DFT results

Within r2SCAN, a (11-20)-oriented surface of Nb-Fe-Al compound Nb2FeAl3 (No. 194) is found to have a work function Φ of 4.3 eV.

Within r2SCAN, L12 TaRh3 (221) is found to have a work function Φ of 4.5 eV.

Within r2SCAN, a (112)-oriented surface of Pt3Ge (platinum germanide) (No. 140) is found to have a work function Φ of 5.1 eV.

A (221)-oriented surface of Fe-Cu compound Fe3Cu (No. 221) was studied in r2SCAN, where its work function Φ equals 4.3 eV.

Within r2SCAN, a (111)-oriented surface of Mn-Ga compound Mn5Ga (No. 65) is found to have a work function Φ of 3.8 eV.

A (101)-oriented surface of LaCoSb2 (lanthanum cobalt antimonide) (No. 129) was studied in r2SCAN, where its work function Φ equals 4.3 eV.

Within PBEsol, a (211)-oriented surface of Ti3Zn2N (titanium zinc nitride) (No. 213) is found to have a work function Φ of 3.6 eV.

A (112)-oriented surface of Sc-Ti-Ni compound Sc4TiNi5 (No. 123) (spin-restricted) was studied in r2SCAN, where its work function Φ equals 3.4 eV.